Simulation summary

[r2SCAN meta-GGA] orthorhombic Cs2K2NaLi3Te4 in Fmm2: static dielectric constant = 9
[BLYP] trigonal SrHfP2O8 in P-3: hole mass (harmonic mean over directions) = 2.211 m_e
[DD-r2SCANH] orthorhombic HSF in P212121: computed band gap = 4.7 eV
[DFT (PBEsol)] tetragonal W4Ru in I4/mmm: lowest optical phonon at the zone centre (negative if imaginary) = 97.53 cm⁻¹
[DFT (PBEsol)] CsZnSbBr5Cl in P1 (remark: doubtful): hole mass (harmonic mean over directions) = 6.078 m_e
[HSE06 hybrid DFT] trigonal HfNbInC in P-3m1: formation energy = -0.7 eV/atom
[SevenNet-0 (machine-learned potential)] trigonal RbPtO6Cl in P312: volume = 15 Å³/atom
[DFT (PBEsol)] orthorhombic Ag2SiTe3 in Imm2: formation energy = 0.0 eV/atom